Relaxed structures from a DFT study of a neutral Pb atom on Si's site in clean Si(001)-2×1, with its top layer of Sb

They can include metastable forms and reference structures, such as a clean host or a free molecule. Learned potentials proposed many of the starting structures, and made any amorphous part.

A slab (H32PbSb16Si207), relaxed in r2SCAN+rVV10 with the first 64 atoms held:
256
Lattice="15.3748 0 0 0 15.3748 0 0 0 32.5" pbc="T T F"
H 1.133 1.922 6
H 2.711 1.922 6
H 4.977 1.922 6
H 6.554 1.922 6
H 8.82 1.922 6
H 10.398 1.922 6
H 12.664 1.922 6
H 14.242 1.922 6
H 1.133 5.766 6
H 2.711 5.766 6
H 4.977 5.766 6
H 6.554 5.766 6
H 8.82 5.766 6
H 10.398 5.766 6
H 12.664 5.766 6
H 14.242 5.766 6
H 1.133 9.609 6
H 2.711 9.609 6
H 4.977 9.609 6
H 6.554 9.609 6
H 8.82 9.609 6
H 10.398 9.609 6
H 12.664 9.609 6
H 14.242 9.609 6
H 1.133 13.453 6
H 2.711 13.453 6
H 4.977 13.453 6
H 6.554 13.453 6
H 8.82 13.453 6
H 10.398 13.453 6
H 12.664 13.453 6
H 14.242 13.453 6
Si 0 1.922 6.968
Si 3.844 1.922 6.968
Si 7.687 1.922 6.968
Si 11.531 1.922 6.968
Si 0 5.766 6.968
Si 3.844 5.766 6.968
Si 7.687 5.766 6.968
Si 11.531 5.766 6.968
Si 0 9.609 6.968
Si 3.844 9.609 6.968
Si 7.687 9.609 6.968
Si 11.531 9.609 6.968
Si 0 13.453 6.968
Si 3.844 13.453 6.968
Si 7.687 13.453 6.968
Si 11.531 13.453 6.968
Si 0 0 8.327
Si 3.844 0 8.327
Si 7.687 0 8.327
Si 11.531 0 8.327
Si 0 3.844 8.327
Si 3.844 3.844 8.327
Si 7.687 3.844 8.327
Si 11.531 3.844 8.327
Si 0 7.687 8.327
Si 3.844 7.687 8.327
Si 7.687 7.687 8.327
Si 11.531 7.687 8.327
Si 0 11.531 8.327
Si 3.844 11.531 8.327
Si 7.687 11.531 8.327
Si 11.531 11.531 8.327
Si 1.922 0 9.681
Si 5.766 0 9.687
Si 9.609 0 9.681
Si 13.452 0 9.687
Si 1.922 3.843 9.682
Si 5.766 3.844 9.687
Si 9.609 3.844 9.681
Si 13.453 3.843 9.687
Si 1.922 7.688 9.682
Si 5.766 7.687 9.687
Si 9.609 7.688 9.681
Si 13.453 7.688 9.687
Si 1.922 11.531 9.681
Si 5.766 11.531 9.687
Si 9.609 11.531 9.681
Si 13.452 11.531 9.687
Si 1.922 1.922 11.038
Si 5.766 1.922 11.048
Si 9.608 1.922 11.038
Si 13.452 1.921 11.049
Si 1.923 5.766 11.037
Si 5.766 5.766 11.048
Si 9.608 5.766 11.037
Si 13.452 5.766 11.048
Si 1.922 9.61 11.038
Si 5.766 9.609 11.048
Si 9.608 9.609 11.038
Si 13.452 9.61 11.049
Si 1.924 13.453 11.036
Si 5.766 13.453 11.047
Si 9.608 13.453 11.036
Si 13.45 13.453 11.047
Si 0.006 1.921 12.402
Si 3.839 1.922 12.402
Si 7.693 1.922 12.403
Si 11.523 1.921 12.402
Si 0.006 5.766 12.399
Si 3.838 5.766 12.401
Si 7.693 5.765 12.402
Si 11.523 5.766 12.401
Si 0.006 9.61 12.402
Si 3.839 9.61 12.402
Si 7.693 9.609 12.403
Si 11.523 9.61 12.402
Si 0.006 13.453 12.395
Si 3.84 13.453 12.402
Si 7.693 13.453 12.401
Si 11.522 13.453 12.401
Si 3.838 0 13.762
Si 7.696 -0.001 13.761
Si 11.518 -0.001 13.761
Si 0.009 3.845 13.759
Si 3.835 3.844 13.761
Si 7.696 3.844 13.761
Si 11.519 3.844 13.761
Si 0.009 7.686 13.759
Si 3.835 7.687 13.761
Si 7.696 7.687 13.761
Si 11.519 7.687 13.761
Si 0.01 11.536 13.757
Si 3.838 11.532 13.762
Si 7.696 11.532 13.761
Si 11.518 11.532 13.761
Si 0.01 15.37 13.757
Si 5.768 -0.001 15.105
Si 9.606 0 15.143
Si 1.921 3.844 15.138
Si 5.766 3.844 15.102
Si 9.608 3.844 15.142
Si 13.452 3.844 15.097
Si 1.921 7.687 15.138
Si 5.766 7.687 15.102
Si 9.607 7.687 15.142
Si 13.452 7.687 15.097
Si 1.922 11.536 15.136
Si 5.768 11.532 15.105
Si 9.606 11.531 15.143
Si 13.452 11.536 15.094
Si 1.923 15.37 15.136
Si 13.452 15.37 15.094
Si 13.454 1.918 16.44
Si 13.45 5.766 16.449
Si 13.453 9.613 16.44
Si 1.918 1.917 16.498
Si 5.768 1.923 16.454
Si 9.606 1.923 16.51
Si 1.922 5.766 16.506
Si 5.766 5.765 16.454
Si 9.608 5.766 16.511
Si 1.917 9.614 16.498
Si 5.768 9.608 16.454
Si 9.605 9.608 16.511
Si 1.932 13.453 16.511
Si 5.771 13.453 16.459
Si 9.607 13.453 16.513
Si 13.452 13.453 16.452
Si 3.866 1.914 17.827
Si 7.656 1.928 17.85
Si 11.565 1.918 17.828
Si 15.342 1.917 17.829
Si 3.873 5.765 17.839
Si 7.656 5.766 17.845
Si 11.56 5.766 17.841
Si 15.342 5.766 17.834
Si 3.866 9.617 17.827
Si 7.656 9.603 17.85
Si 11.565 9.613 17.828
Si 15.341 9.614 17.828
Si 11.559 13.453 17.841
Si 15.35 13.453 17.831
Si 3.884 13.453 17.851
Si 7.659 13.453 17.853
Si 3.896 0.007 19.206
Si 7.649 0.006 19.209
Si 11.575 0.004 19.196
Si 3.872 3.831 19.183
Si 11.575 3.834 19.188
Si 15.324 3.838 19.186
Si 7.643 3.852 19.214
Si 3.872 7.7 19.183
Si 7.644 7.679 19.214
Si 11.575 7.698 19.189
Si 15.324 7.693 19.186
Si 3.896 11.524 19.206
Si 7.649 11.525 19.209
Si 11.575 11.527 19.196
Si 15.339 11.534 19.189
Si 15.339 15.372 19.19
Si 1.926 0 20.467
Si 9.616 0.013 20.477
Si 1.909 3.836 20.458
Si 9.621 3.837 20.474
Si 1.909 7.695 20.458
Si 9.621 7.694 20.474
Si 1.925 11.531 20.467
Si 9.615 11.518 20.478
Si 5.74 3.825 20.633
Si 13.45 3.839 20.636
Si 5.741 7.705 20.633
Si 13.451 7.692 20.636
Si 13.46 11.537 20.63
Si 13.46 15.369 20.63
Si 5.774 0.015 20.66
Si 5.774 11.516 20.66
Si 1.927 1.921 21.792
Si 9.619 1.93 21.822
Si 1.854 5.765 21.77
Si 9.704 5.765 21.772
Si 1.926 9.61 21.792
Si 9.62 9.601 21.822
Si 1.927 13.453 21.793
Si 9.62 13.453 21.783
Si 13.466 1.911 22.021
Si 5.568 5.766 21.964
Si 13.449 5.766 22.026
Si 13.466 9.621 22.021
Si 5.765 13.453 22.033
Si 13.458 13.453 22.031
Si 5.785 1.936 22.076
Si 5.786 9.594 22.076
Si 0.115 1.917 23.249
Si 3.619 5.766 23.25
Si 0.115 9.616 23.249
Si 7.805 13.452 23.228
Si 3.729 1.924 23.262
Si 7.83 1.928 23.314
Si 11.449 1.911 23.257
Si 0.079 5.765 23.253
Si 11.454 5.766 23.272
Si 3.729 9.606 23.262
Si 7.83 9.605 23.315
Si 11.45 9.62 23.258
Si 0.116 13.452 23.253
Si 3.734 13.453 23.257
Si 11.423 13.453 23.251
Pb 7.714 5.767 23.459
Sb 0.448 -0.001 24.936
Sb 3.397 0 24.941
Sb 0.415 3.84 24.933
Sb 3.361 3.846 24.938
Sb 0.413 7.69 24.932
Sb 3.36 7.685 24.939
Sb 0.45 11.532 24.937
Sb 3.398 11.531 24.94
Sb 11.088 11.54 24.939
Sb 8.137 11.571 24.931
Sb 8.137 15.336 24.929
Sb 11.087 15.367 24.939
Sb 11.23 3.823 24.953
Sb 11.234 7.709 24.955
Sb 8.316 3.615 25.214
Sb 8.32 7.917 25.215

A slab (H32PbSb16Si207), relaxed in r2SCAN+rVV10 with the first 64 atoms held:
256
Lattice="15.3748 0 0 0 15.3748 0 0 0 32.5" pbc="T T F"
H 1.133 1.922 6
H 2.711 1.922 6
H 4.977 1.922 6
H 6.554 1.922 6
H 8.82 1.922 6
H 10.398 1.922 6
H 12.664 1.922 6
H 14.242 1.922 6
H 1.133 5.766 6
H 2.711 5.766 6
H 4.977 5.766 6
H 6.554 5.766 6
H 8.82 5.766 6
H 10.398 5.766 6
H 12.664 5.766 6
H 14.242 5.766 6
H 1.133 9.609 6
H 2.711 9.609 6
H 4.977 9.609 6
H 6.554 9.609 6
H 8.82 9.609 6
H 10.398 9.609 6
H 12.664 9.609 6
H 14.242 9.609 6
H 1.133 13.453 6
H 2.711 13.453 6
H 4.977 13.453 6
H 6.554 13.453 6
H 8.82 13.453 6
H 10.398 13.453 6
H 12.664 13.453 6
H 14.242 13.453 6
Si 0 1.922 6.968
Si 3.844 1.922 6.968
Si 7.687 1.922 6.968
Si 11.531 1.922 6.968
Si 0 5.766 6.968
Si 3.844 5.766 6.968
Si 7.687 5.766 6.968
Si 11.531 5.766 6.968
Si 0 9.609 6.968
Si 3.844 9.609 6.968
Si 7.687 9.609 6.968
Si 11.531 9.609 6.968
Si 0 13.453 6.968
Si 3.844 13.453 6.968
Si 7.687 13.453 6.968
Si 11.531 13.453 6.968
Si 0 0 8.327
Si 3.844 0 8.327
Si 7.687 0 8.327
Si 11.531 0 8.327
Si 0 3.844 8.327
Si 3.844 3.844 8.327
Si 7.687 3.844 8.327
Si 11.531 3.844 8.327
Si 0 7.687 8.327
Si 3.844 7.687 8.327
Si 7.687 7.687 8.327
Si 11.531 7.687 8.327
Si 0 11.531 8.327
Si 3.844 11.531 8.327
Si 7.687 11.531 8.327
Si 11.531 11.531 8.327
Si 1.922 0 9.682
Si 5.766 0.001 9.687
Si 9.609 0 9.682
Si 13.453 0.002 9.686
Si 1.922 3.844 9.682
Si 5.766 3.844 9.687
Si 9.609 3.844 9.682
Si 13.453 3.844 9.687
Si 1.922 7.687 9.682
Si 5.766 7.687 9.687
Si 9.609 7.687 9.682
Si 13.453 7.687 9.687
Si 1.922 11.531 9.682
Si 5.766 11.53 9.687
Si 9.609 11.531 9.682
Si 13.453 11.529 9.686
Si 1.922 1.922 11.038
Si 5.766 1.922 11.048
Si 9.609 1.922 11.038
Si 13.453 1.923 11.049
Si 1.922 5.766 11.038
Si 5.766 5.766 11.048
Si 9.609 5.766 11.038
Si 13.453 5.766 11.048
Si 1.922 9.609 11.038
Si 5.766 9.609 11.048
Si 9.609 9.609 11.038
Si 13.453 9.608 11.049
Si 1.922 13.453 11.038
Si 5.766 13.453 11.045
Si 9.609 13.453 11.038
Si 13.453 13.453 11.041
Si 0.006 1.922 12.403
Si 3.838 1.922 12.402
Si 7.693 1.922 12.402
Si 11.525 1.922 12.403
Si 0.006 5.765 12.402
Si 3.838 5.766 12.402
Si 7.693 5.765 12.402
Si 11.525 5.766 12.402
Si 0.006 9.609 12.403
Si 3.838 9.609 12.402
Si 7.693 9.609 12.402
Si 11.525 9.609 12.403
Si 0.002 13.453 12.396
Si 3.839 13.453 12.4
Si 7.692 13.453 12.4
Si 11.529 13.453 12.396
Si 3.837 -0.001 13.76
Si 7.694 -0.001 13.76
Si 0.01 3.845 13.762
Si 3.835 3.844 13.762
Si 7.696 3.844 13.762
Si 11.521 3.845 13.762
Si 0.01 7.686 13.762
Si 3.835 7.687 13.762
Si 7.696 7.687 13.762
Si 11.521 7.686 13.762
Si 0.006 11.534 13.757
Si 3.837 11.532 13.76
Si 7.694 11.532 13.76
Si 11.525 11.534 13.757
Si 0.006 15.372 13.757
Si 11.525 15.372 13.757
Si 5.766 -0.001 15.104
Si 13.453 0.001 15.101
Si 1.923 3.845 15.141
Si 5.765 3.843 15.103
Si 9.608 3.844 15.141
Si 13.453 3.845 15.102
Si 1.923 7.687 15.141
Si 5.766 7.688 15.103
Si 9.608 7.687 15.141
Si 13.453 7.686 15.102
Si 1.92 11.537 15.131
Si 5.765 11.532 15.104
Si 9.611 11.537 15.131
Si 13.453 11.53 15.101
Si 1.92 15.369 15.131
Si 9.611 15.368 15.131
Si 1.916 1.913 16.495
Si 5.766 1.922 16.455
Si 9.615 1.913 16.495
Si 13.453 1.924 16.454
Si 1.926 5.766 16.513
Si 5.765 5.766 16.455
Si 9.605 5.765 16.513
Si 13.453 5.766 16.455
Si 1.916 9.618 16.495
Si 5.766 9.609 16.455
Si 9.615 9.618 16.495
Si 13.453 9.607 16.454
Si 1.928 13.453 16.507
Si 5.766 13.453 16.459
Si 9.603 13.453 16.507
Si 13.453 13.453 16.451
Si 3.859 1.911 17.827
Si 7.672 1.911 17.827
Si 11.557 1.922 17.837
Si 15.349 1.922 17.837
Si 3.878 5.766 17.849
Si 7.653 5.766 17.849
Si 11.558 5.766 17.841
Si 15.348 5.766 17.841
Si 3.859 9.62 17.827
Si 7.672 9.62 17.827
Si 11.557 9.609 17.837
Si 15.349 9.609 17.837
Si 11.555 13.453 17.832
Si 15.35 13.453 17.832
Si 3.876 13.453 17.851
Si 7.655 13.453 17.851
Si 3.888 0.004 19.209
Si 7.643 0.004 19.209
Si 3.868 3.825 19.187
Si 7.663 3.825 19.187
Si 11.566 3.844 19.199
Si 15.34 3.844 19.199
Si 3.868 7.706 19.187
Si 7.663 7.706 19.187
Si 11.566 7.687 19.199
Si 15.34 7.688 19.199
Si 3.888 11.528 19.209
Si 7.643 11.527 19.209
Si 11.568 11.533 19.191
Si 15.338 11.533 19.192
Si 11.568 15.372 19.192
Si 15.338 15.373 19.191
Si 1.921 0.003 20.475
Si 9.611 0.003 20.475
Si 1.922 3.847 20.491
Si 9.61 3.847 20.491
Si 1.921 7.684 20.491
Si 9.61 7.684 20.491
Si 1.921 11.528 20.475
Si 9.611 11.528 20.475
Si 5.765 3.706 20.571
Si 13.453 3.837 20.629
Si 13.453 7.694 20.629
Si 5.766 7.826 20.571
Si 13.453 11.542 20.623
Si 13.453 15.364 20.623
Si 5.765 11.541 20.666
Si 5.766 15.365 20.666
Si 1.916 1.922 21.809
Si 9.615 1.922 21.809
Si 1.876 5.766 21.833
Si 9.655 5.765 21.833
Si 1.916 9.609 21.809
Si 9.615 9.609 21.809
Si 1.921 13.453 21.796
Si 9.61 13.453 21.796
Si 13.453 1.904 22.01
Si 13.453 5.766 22.006
Si 13.453 9.627 22.01
Si 5.766 13.453 22.045
Si 13.453 13.453 22.029
Si 5.766 1.896 22.072
Si 5.766 9.635 22.072
Pb 5.766 5.766 22.189
Si 0.089 1.909 23.249
Si 11.442 1.909 23.249
Si 0.089 9.622 23.249
Si 11.442 9.621 23.249
Si 3.711 1.942 23.288
Si 7.82 1.943 23.288
Si 0.054 5.765 23.264
Si 11.477 5.766 23.264
Si 3.711 9.588 23.288
Si 7.82 9.589 23.288
Si 0.11 13.453 23.254
Si 3.729 13.454 23.258
Si 7.802 13.452 23.258
Si 11.421 13.454 23.254
Si 3.504 5.766 23.479
Si 8.027 5.765 23.479
Sb 0.296 3.826 24.947
Sb 11.238 3.826 24.946
Sb 0.293 7.705 24.946
Sb 11.236 7.705 24.947
Sb 0.44 11.534 24.941
Sb 3.388 11.537 24.945
Sb 8.146 11.537 24.945
Sb 11.095 11.534 24.94
Sb 0.437 15.371 24.941
Sb 3.385 15.369 24.946
Sb 8.143 15.369 24.945
Sb 11.091 15.372 24.942
Sb 3.235 3.782 25.059
Sb 8.299 3.781 25.059
Sb 3.232 7.75 25.059
Sb 8.297 7.749 25.059

A slab (H32PbSb16Si207), relaxed in r2SCAN+rVV10 with the first 64 atoms held:
256
Lattice="15.3748 0 0 0 15.3748 0 0 0 32.5" pbc="T T F"
H 1.133 1.922 6
H 2.711 1.922 6
H 4.977 1.922 6
H 6.554 1.922 6
H 8.82 1.922 6
H 10.398 1.922 6
H 12.664 1.922 6
H 14.242 1.922 6
H 1.133 5.766 6
H 2.711 5.766 6
H 4.977 5.766 6
H 6.554 5.766 6
H 8.82 5.766 6
H 10.398 5.766 6
H 12.664 5.766 6
H 14.242 5.766 6
H 1.133 9.609 6
H 2.711 9.609 6
H 4.977 9.609 6
H 6.554 9.609 6
H 8.82 9.609 6
H 10.398 9.609 6
H 12.664 9.609 6
H 14.242 9.609 6
H 1.133 13.453 6
H 2.711 13.453 6
H 4.977 13.453 6
H 6.554 13.453 6
H 8.82 13.453 6
H 10.398 13.453 6
H 12.664 13.453 6
H 14.242 13.453 6
Si 0 1.922 6.968
Si 3.844 1.922 6.968
Si 7.687 1.922 6.968
Si 11.531 1.922 6.968
Si 0 5.766 6.968
Si 3.844 5.766 6.968
Si 7.687 5.766 6.968
Si 11.531 5.766 6.968
Si 0 9.609 6.968
Si 3.844 9.609 6.968
Si 7.687 9.609 6.968
Si 11.531 9.609 6.968
Si 0 13.453 6.968
Si 3.844 13.453 6.968
Si 7.687 13.453 6.968
Si 11.531 13.453 6.968
Si 0 0 8.327
Si 3.844 0 8.327
Si 7.687 0 8.327
Si 11.531 0 8.327
Si 0 3.844 8.327
Si 3.844 3.844 8.327
Si 7.687 3.844 8.327
Si 11.531 3.844 8.327
Si 0 7.687 8.327
Si 3.844 7.687 8.327
Si 7.687 7.687 8.327
Si 11.531 7.687 8.327
Si 0 11.531 8.327
Si 3.844 11.531 8.327
Si 7.687 11.531 8.327
Si 11.531 11.531 8.327
Si 1.922 0.003 9.679
Si 5.765 0 9.688
Si 9.609 0.001 9.681
Si 13.453 0 9.688
Si 1.922 3.844 9.681
Si 5.765 3.844 9.688
Si 9.609 3.844 9.682
Si 13.453 3.844 9.688
Si 1.922 7.687 9.681
Si 5.765 7.687 9.688
Si 9.609 7.687 9.682
Si 13.453 7.687 9.688
Si 1.922 11.529 9.679
Si 5.765 11.531 9.688
Si 9.609 11.53 9.681
Si 13.453 11.531 9.688
Si 1.922 1.923 11.038
Si 5.765 1.922 11.049
Si 9.609 1.922 11.038
Si 13.454 1.922 11.049
Si 1.922 5.766 11.036
Si 5.765 5.766 11.049
Si 9.609 5.766 11.038
Si 13.453 5.766 11.049
Si 1.922 9.608 11.038
Si 5.765 9.609 11.049
Si 9.609 9.609 11.038
Si 13.454 9.609 11.049
Si 1.922 13.453 11.027
Si 5.765 13.453 11.048
Si 9.609 13.453 11.035
Si 13.454 13.453 11.048
Si 0.007 1.923 12.403
Si 3.836 1.923 12.403
Si 7.694 1.922 12.403
Si 11.525 1.922 12.403
Si 0.008 5.766 12.402
Si 3.836 5.766 12.402
Si 7.694 5.766 12.403
Si 11.525 5.766 12.403
Si 0.007 9.608 12.403
Si 3.836 9.608 12.403
Si 7.694 9.609 12.403
Si 11.525 9.609 12.403
Si 0.013 13.453 12.395
Si 3.831 13.453 12.395
Si 7.695 13.453 12.4
Si 11.524 13.453 12.4
Si 11.521 -0.001 13.76
Si 0.011 3.846 13.763
Si 3.832 3.846 13.763
Si 7.697 3.844 13.762
Si 11.522 3.844 13.762
Si 0.011 7.685 13.763
Si 3.833 7.686 13.763
Si 7.697 7.687 13.762
Si 11.522 7.687 13.762
Si 0.016 11.535 13.756
Si 3.827 11.535 13.756
Si 7.697 11.533 13.76
Si 11.521 11.533 13.76
Si 0.016 15.371 13.756
Si 3.827 15.371 13.756
Si 7.697 15.373 13.76
Si 1.922 0.001 15.146
Si 9.609 -0.001 15.141
Si 1.922 3.845 15.146
Si 5.765 3.845 15.101
Si 9.609 3.843 15.142
Si 13.454 3.845 15.101
Si 1.922 7.686 15.146
Si 5.765 7.686 15.101
Si 9.609 7.688 15.142
Si 13.454 7.686 15.101
Si 1.922 11.53 15.146
Si 5.759 11.54 15.089
Si 9.609 11.532 15.141
Si 13.46 11.54 15.089
Si 5.759 15.366 15.089
Si 13.46 15.366 15.089
Si 5.753 1.91 16.433
Si 13.466 1.91 16.433
Si 5.752 9.621 16.433
Si 13.466 9.621 16.433
Si 1.922 1.925 16.517
Si 9.609 1.921 16.509
Si 1.922 5.766 16.518
Si 5.768 5.766 16.457
Si 9.609 5.766 16.51
Si 13.451 5.766 16.457
Si 1.922 9.606 16.517
Si 9.609 9.611 16.509
Si 1.922 13.453 16.514
Si 5.765 13.453 16.452
Si 9.609 13.453 16.512
Si 13.454 13.453 16.452
Si 3.878 1.923 17.844
Si 7.637 1.907 17.817
Si 11.582 1.907 17.817
Si 15.341 1.923 17.844
Si 3.878 5.765 17.848
Si 7.662 5.766 17.845
Si 11.557 5.766 17.845
Si 15.341 5.766 17.848
Si 3.878 9.608 17.844
Si 7.637 9.625 17.817
Si 11.582 9.625 17.817
Si 15.341 9.608 17.844
Si 3.876 13.453 17.844
Si 7.656 13.453 17.843
Si 11.562 13.453 17.843
Si 15.343 13.453 17.843
Si 3.888 0.001 19.202
Si 7.643 0.001 19.201
Si 11.575 0.002 19.201
Si 15.33 0.001 19.202
Si 3.896 3.845 19.21
Si 7.621 3.819 19.174
Si 11.599 3.819 19.174
Si 15.323 3.845 19.21
Si 3.895 7.686 19.21
Si 7.62 7.712 19.174
Si 11.598 7.712 19.174
Si 15.323 7.686 19.21
Si 3.888 11.53 19.203
Si 7.644 11.53 19.201
Si 11.575 11.53 19.201
Si 15.331 11.53 19.202
Si 9.61 3.674 20.363
Si 9.609 7.856 20.363
Si 1.922 0 20.472
Si 1.922 3.839 20.468
Si 1.922 7.692 20.468
Si 1.922 11.531 20.472
Si 9.61 11.547 20.475
Si 9.609 15.359 20.475
Si 5.766 0.001 20.648
Si 13.452 0.001 20.648
Si 5.767 11.53 20.648
Si 13.452 11.53 20.648
Si 5.775 3.846 20.667
Si 13.445 3.847 20.667
Si 5.774 7.684 20.667
Si 13.444 7.685 20.667
Si 1.922 1.921 21.799
Si 9.609 1.88 21.818
Si 1.922 5.765 21.784
Pb 9.609 5.765 21.846
Si 1.922 9.61 21.799
Si 9.609 9.651 21.818
Si 1.922 13.453 21.799
Si 9.609 13.453 21.793
Si 5.765 13.453 22.04
Si 13.454 13.453 22.04
Si 5.767 1.919 22.051
Si 13.451 1.919 22.05
Si 5.747 5.765 22.082
Si 13.471 5.766 22.082
Si 5.767 9.612 22.05
Si 13.451 9.612 22.051
Si 0.115 1.921 23.262
Si 3.728 1.922 23.263
Si 7.796 1.931 23.282
Si 11.423 1.932 23.281
Si 0.14 5.766 23.255
Si 3.704 5.765 23.255
Si 0.115 9.609 23.263
Si 3.729 9.61 23.262
Si 7.796 9.599 23.282
Si 11.423 9.6 23.282
Si 0.113 13.454 23.26
Si 3.731 13.452 23.26
Si 7.802 13.454 23.253
Si 11.417 13.452 23.253
Si 7.638 5.766 23.505
Si 11.581 5.765 23.504
Sb 0.449 -0.001 24.945
Sb 3.396 -0.001 24.945
Sb 0.449 3.845 24.942
Sb 3.393 3.845 24.943
Sb 0.451 7.686 24.943
Sb 3.395 7.686 24.942
Sb 0.447 11.532 24.945
Sb 3.395 11.532 24.945
Sb 8.133 11.541 24.944
Sb 11.083 11.541 24.944
Sb 8.135 15.365 24.945
Sb 11.084 15.365 24.944
Sb 8.113 3.779 25.062
Sb 11.102 3.778 25.062
Sb 8.116 7.753 25.063
Sb 11.105 7.752 25.062
